[r2SCAN ΔSCF on r2SCAN+rVV10 geometries] bare MgO(100), surface Mg atom (bonded to 5 O, and to Si of the adsorbate; 0.1 Å above the adsorbate-free surface's top heavy atom) beside the adsorbed product of the step Si2Cl6 → SiCl3* + SiCl3* (SiCl3 = trichlorosilyl), coverage 0.71 per nm² (remark: its lab check passed, but had no case like this; its calibration, in a metal, may not carry over; the product may have lower forms): Mg 2p3/2 core-level binding energy (CLBE, from the surface's pre-adsorption vacuum level, aligned to one measured peak) = 53.72 eV